aqueous cleavage of the Si-C bond of Si(OH)3-CH2OH (a cluster model of a low-k film, as made or after a plasma) by water, 3 further explicit waters, in pure water, associative path by PBE0-D3(BJ)/SMD//B3LYP-D4 (remark: this method missed its lab check; in ωB97M-V/SMD it lies below a neighboring minimum, so is no barrier from that side) => ΔG‡(TS1) relative to separated reactants (Si–O formation + 2 H transfers, 25 °C) 74.9 kJ/mol